Q: What does r2SCAN meta-GGA give for Mg₆ZnSe₃Te₄ (R3m)?
A: The theoretical smallest direct gap is 2.294 eV.

Task: estimate the PET-MAD-S 1.6 (machine-learned potential) result for TlPbGaF₆ (P3).
Answer: energy of formation -2.61 eV/atom

Q: What does r2SCAN meta-GGA give for Mg5ZnTeS2Se3 (P1)?
A: The density is 3.345 g/cm³, the mean distance to the nearest neighbour is 2.485 Å, the lattice constant a is 7.204 Å, the lattice constant b is 7.213 Å, the lattice constant c is 7.917 Å and the mean distance from S to its 4 nearest neighbours is 2.458 Å.

Q: What does DFT-LDA give for Ti₃Cu₄Sn₂ (P6̄2m)?
A: The density of states within about 0.2 eV of the Fermi level is 0.570 states/eV per atom.

Task: estimate the r2SCAN meta-GGA result for CaLaZn4 (Imm2) (remark: without LO-TO splitting).
Answer: top optical phonon 182 cm-1

Q: What does DFT (PBEsol) give for Y₅RuAl₄ (P4/mmm) (remark: without LO-TO splitting)?
A: The top optical phonon is 243 cm-1.

Q: What does r2SCAN meta-GGA give for orthorhombic platinum monosilicide (remark: without LO-TO splitting)?
A: The top optical phonon is 411 cm-1.

Q: What does PET-OMat-S (machine-learned potential) give for ScPdGa (P6̄m2) (remark: without LO-TO splitting)?
A: The top optical phonon is 218 cm-1.